harmonic transition-state theory on optB88-vdW//rev-vdW-DF2 gives SiBrI3* dissociation to SiBrI2* + I* over Si-terminated HfSi(210) (lattice constants b < c < a) (remark: the same calculation in rev-vdW-DF2 missed its lab check on barriers; it probably has a faster way to split; a reactant or product has no intact minimum) a log10 of the reverse rate constant in s⁻¹ at 300 °C, per site at unit coverages of 10.5. harmonic transition-state theory on r2SCAN+rVV10//rev-vdW-DF2 gives the reaction Ti(CH3)Cl3* + SiH3* → Ti(CH3)Cl2* + SiH3Cl* on Si/Ti-terminated Ti5Si3(0001) (remark: the same calculation in rev-vdW-DF2 missed its lab check on barriers; run without spin, with rev-vdW-DF2's change with spin added; the program warned about an electronic state; no saddle was found on the path) a log10 of the reverse rate constant in s⁻¹ at 300 °C, per site at unit coverages of -0.3. harmonic transition-state theory on rev-vdW-DF2 predicts that the reaction NH3* + F* → NH2* + HF* on the Pt(111) surface (remark: this method missed its lab check on barriers) has a log10 of the reverse rate constant in s⁻¹ at 300 °C, per site at unit coverages of 7.7. harmonic transition-state theory on RPBE//rev-vdW-DF2 gives decomposition of Ir(CO)* to Ir* + CO* on Si-terminated IrSi(011), axes b < a < c, pre-dosed with 15.3 Si per nm² (surface cell area 1.57 nm²) (remark: the surface itself rearranges; an adsorbed state may be short-lived; the barrier may be far too high, as the path may not begin at the reactant's lowest pose; the layer is metastable; only an estimate, as no saddle converged) a log10 of the reverse rate constant in s⁻¹ at 300 °C, per site at unit coverages of 13.1. harmonic transition-state theory on optB88-vdW//rev-vdW-DF2 predicts that the reaction IrCp(CO)2* + H* → Ir(CO)2* + CpH* on Ir(100) (remark: the same calculation in rev-vdW-DF2 missed its lab check on barriers; the path may rise further; only an estimate, as no saddle converged) has a log10 of the reverse rate constant in s⁻¹ at 300 °C, per site at unit coverages of 2.5. harmonic transition-state theory on RPBE//rev-vdW-DF2 predicts that the splitting of adsorbed H2 into 2 adsorbed hydrogen atoms on the molybdenum (321) surface carrying 3.0 (CH3)3CN species per square nanometer (surface cell area 1.67 nm²) (remark: the layer has a lower arrangement that the search missed; the layer rearranges into a higher form than its reference, and a lower one may exist; the search may have missed a lower arrangement of the layer) has a log10 of the reverse rate constant in s⁻¹ at 300 °C, per site at unit coverages of -2.5 and a common logarithm of the reaction probability per surface collision from the gas phase at 300 °C, layer blocking not included of -5.3. harmonic transition-state theory on RPBE//rev-vdW-DF2 gives the splitting of AlH(CH3)2* into AlH(CH3)* and CH3* on the aluminum-terminated (001) face of theta-CuAl2 after preadsorption of 6.8 iodine atoms per square nanometer (surface cell area 1.46 nm²) (remark: the surface itself rearranges) a log10 of the reverse rate constant in s⁻¹ at 300 °C, per site at unit coverages of 3.1 and a common logarithm of the reaction probability per surface collision from the gas phase at 300 °C, layer blocking not included of -17.6. harmonic transition-state theory on r2SCAN+rVV10//rev-vdW-DF2 predicts that HCO* dissociation to CH* + O* over Si-precovered, Si-terminated Mo3Si(110) (17.7 adatoms/nm²) (surface cell area 1.35 nm²) (remark: the same calculation in rev-vdW-DF2 missed its lab check on clean surfaces' barriers; the surface itself rearranges; an adsorbed state may be short-lived; the search may have missed a lower arrangement of the layer) has a log10 of the reverse rate constant in s⁻¹ at 300 °C, per site at unit coverages of -9.1. harmonic transition-state theory on rev-vdW-DF2 predicts that the reaction Si3H8* → SiH3SiH2* + SiH3* on Co/Si-terminated CoSi(100) precovered with 8.5 Cl per nm² (1.17 nm² cell) (remark: this method missed its lab check on clean surfaces' barriers; the surface itself rearranges; the layer rearranges into a higher form than its reference, and a lower one may exist; no saddle, and the path may rise further) has a log10 of the reverse rate constant in s⁻¹ at 300 °C, per site at unit coverages of 1.9. harmonic transition-state theory on RPBE//rev-vdW-DF2 predicts that the reaction HCOOH* → HCO* + OH* on Ru(0001) precovered with 1.9 chd per nm² (1.59 nm² cell, chd: 1,3-cyclohexadiene) (remark: an adsorbed state may be short-lived) has a log10 of the reverse rate constant in s⁻¹ at 300 °C, per site at unit coverages of 4.7. harmonic transition-state theory on RPBE//rev-vdW-DF2 gives the reaction Hf(CH3OH)(MeCp)2N* → Hf(MeCp)2N* + CH3OH* on Hf/N-terminated HfN(100) (remark: an adsorbate's ring lies on the surface, and has nearly left its metal) a log10 of the reverse rate constant in s⁻¹ at 300 °C, per site at unit coverages of 7.2. harmonic transition-state theory on RPBE//rev-vdW-DF2 gives the reaction SiH2* → SiH* + H* on Si-terminated tetragonal MoSi2(112) (remark: the surface itself rearranges) a log10 of the reverse rate constant in s⁻¹ at 300 °C, per site at unit coverages of 5.3. harmonic transition-state theory on rev-vdW-DF2 predicts that the surface reaction SiH2I(ads) → SiH2(ads) + I(ads) on ScSi(010) with mixed Sc/Si termination (c < a < b) (remark: this method missed its lab check on barriers) has a log10 of the reverse rate constant in s⁻¹ at 300 °C, per site at unit coverages of 5.1. harmonic transition-state theory on RPBE//rev-vdW-DF2 gives SiH2Cl2* → SiH2Cl* + Cl*, Ni/Si-terminated NiSi(111), 1.9 Me-amd nm⁻² precoverage (1.54 nm² cell, Me-amd: N,N'-dimethylacetamidinate) (remark: the layer rearranges into a higher form than its reference, and a lower one may exist; the search may have missed a lower arrangement of the layer; getting through the layer probably has a higher barrier; an earlier saddle may be higher) a log10 of the reverse rate constant in s⁻¹ at 300 °C, per site at unit coverages of -8.4. harmonic transition-state theory on RPBE//rev-vdW-DF2 gives SiHCl3(ads) → SiHCl2(ads) + Cl(ads) on Si-terminated CoSi2(111), iPr-dad-precovered at 0.7 nm⁻² (1.49 nm² cell, iPr-dad: 1,4-diisopropyl-1,4-diazabutadiene) a log10 of the reverse rate constant in s⁻¹ at 300 °C, per site at unit coverages of -2.3 and a common logarithm of the reaction probability per surface collision from the gas phase at 300 °C, layer blocking not included of -15.4. harmonic transition-state theory on rev-vdW-DF2 gives Al(CH3)2Cl2* + RuCl3* → Ru(CH3)Cl3* + Al(CH3)Cl2* on RuAl(110) (Al/Ru termination) (remark: this method missed its lab check on barriers; close to its periodic image, so may depend on the cell's size; only an estimate, as no saddle converged) a log10 of the reverse rate constant in s⁻¹ at 300 °C, per site at unit coverages of 3.7. harmonic transition-state theory on RPBE//rev-vdW-DF2 predicts that the reaction CH3CH2CH2CH3* → CH3CH2CH2CH2* + H* on Si-terminated TiSi(210) (axes b < c < a) has a log10 of the reverse rate constant in s⁻¹ at 300 °C, per site at unit coverages of 8.0 and a log10 of the reactive uptake coefficient per gas-surface collision at T = 300 °C of -16.9. harmonic transition-state theory on optB88-vdW//rev-vdW-DF2 gives the reaction SiH2SiH2* → 2 SiH2* on Ni-terminated δ-Ni2Si(100) (axes b < a < c) precovered with 13.4 Si per nm² (surface cell area 1.05 nm²) (remark: the same calculation in rev-vdW-DF2 missed its lab check on clean surfaces' barriers; the barrier may be too high, as the path starts above the reactants' lowest state; the saddle has no imaginary mode on a rigid slab) a log10 of the reverse rate constant in s⁻¹ at 300 °C, per site at unit coverages of 3.8. harmonic transition-state theory on optB88-vdW//rev-vdW-DF2 predicts that the reaction SiH3Cl* → SiH3* + Cl* on Si-terminated NbSi2(10-12) precovered with 7.8 CH3O per nm² (1.53 nm² cell) (remark: the same calculation in rev-vdW-DF2 missed its lab check on clean surfaces' barriers; the surface itself rearranges; the layer rearranges into a higher form than its reference, and a lower one may exist; the saddle has no imaginary mode on a rigid slab; the barrier may be too low, as DFT didn't follow the whole path) has a log10 of the reverse rate constant in s⁻¹ at 300 °C, per site at unit coverages of -0.1. harmonic transition-state theory on r2SCAN+rVV10//rev-vdW-DF2 predicts that bond scission in adsorbed SiBr2I yielding SiBrI* + Br* on the Si/Ti-terminated (131) plane of the C54 polymorph of TiSi2 (Miller indices for a < b < c) (remark: the same calculation in rev-vdW-DF2 missed its lab check on barriers; a bond is so stretched that an adsorbate may be little more than its pieces) has a log10 of the reverse rate constant in s⁻¹ at 300 °C, per site at unit coverages of -1.1. harmonic transition-state theory on optB88-vdW//rev-vdW-DF2 predicts that the reaction dmap* → CH3N(CH3)CH2C(CH3)O* + H* on Al/Ni-terminated NiAl(110) precovered with 2.4 dmap per nm² (1.64 nm² cell, dmap: 1-dimethylamino-2-propoxide) (remark: the same calculation in rev-vdW-DF2 missed its lab check on clean surfaces' barriers; the layer rearranges into a lower form than its reference; the layer has a lower arrangement that the search missed; the layer rearranges into a higher form than its reference, and a lower one may exist) has a log10 of the reverse rate constant in s⁻¹ at 300 °C, per site at unit coverages of 4.0. harmonic transition-state theory on r2SCAN+rVV10//rev-vdW-DF2 gives the elementary step WOF4* → WOF3* + F* on the Si termination of tetragonal WSi2(112) at 12.1 nm⁻² O precoverage (surface cell area 1.24 nm²) (remark: the same calculation in rev-vdW-DF2 missed its lab check on clean surfaces' barriers; the surface itself rearranges; the layer rearranges into a higher form than its reference, and a lower one may exist; the barrier may be too high, as the path starts above the reactants' lowest state; may include a further rebuilding of the surface; DFT didn't follow the whole path; an earlier saddle may be higher) a log10 of the reverse rate constant in s⁻¹ at 300 °C, per site at unit coverages of -0.1. harmonic transition-state theory on r2SCAN+rVV10//rev-vdW-DF2 predicts that the reaction AlH(CH3)2* → Al(CH3)2* + H* on Al/Sc-terminated Al3Sc(111) precovered with 8.6 Br per nm² (1.16 nm² cell) (remark: the same calculation in rev-vdW-DF2 missed its lab check on clean surfaces' barriers; the layer rearranges into a higher form than its reference, and a lower one may exist; an adsorbed state may be short-lived; the saddle has no imaginary mode on a rigid slab) has a log10 of the reverse rate constant in s⁻¹ at 300 °C, per site at unit coverages of 7.2. harmonic transition-state theory on rev-vdW-DF2 gives N,N'-dimethylacetamidinate detachment from adsorbed Zn(Me-amd)(C2H5) on cobalt (0001), leaving Zn(C2H5)* and Me-amd* (Me-amd: N,N'-dimethylacetamidinate) (remark: this method missed its lab check on barriers; no saddle, as the path falls straight to the products; a reactant or product has no intact minimum) a log10 of the reverse rate constant in s⁻¹ at 300 °C, per site at unit coverages of 7.2.